HgGa2Se2, (010) film, about 9 Å thick ({11-20} on the underlying hexagonal axes) by r²SCAN => electron affinity 4.05 eV
SrRbCl3(001) slab (space group Pnma, no. 62), d_slab = 15.2 Å by GGA-PBEsol => electron affinity 1.98 eV
AgKSe(100) slab (space group P4/nmm, no. 129), d_slab = 4.4 Å by HSEsol => electron affinity 1.71 eV
Pb4O2SBr2(010) slab (space group C2/m, no. 12), d_slab = 6.1 Å by GGA-PBEsol => electron affinity 3.63 eV
SnCaO3, (110)-oriented slab, ca. 12 Å thick, in the ordered crystal's own setting, outermost Ca sites occupied by Sr by HISS (remark: doubtful: the cells may differ in a second way, such as a distortion that only some of them made, so their differences needn't come from the stated change) => electron affinity 2.56 eV
VTi2O6(100) slab (space group Pnnm, no. 58), d_slab = 7.0 Å by HSE => electron affinity 4.75 eV
Cu2SrSiS4(100) slab (space group I-42m, no. 121), d_slab = 15.3 Å by N12 => electron affinity 3.08 eV
IrAsTe(100) slab (space group P21/c, no. 14), d_slab = 12.4 Å by HSE => electron affinity 4.21 eV
CsMgTlTe2 (space group C2/m), (010) surface, 7.0 Å film by r²SCAN => electron affinity 2.15 eV
InMg2NaSe4(100) slab (space group I-42m, no. 121), d_slab = 6.2 Å by GGA-PBEsol => electron affinity 3.95 eV
TaNbP2 (space group Pc), (010) surface, 14.1 Å film by HSE => electron affinity 3.81 eV
NaAsS2(001) slab (space group C2/c, no. 15), d_slab = 11.0 Å by HSE12 => electron affinity 3.55 eV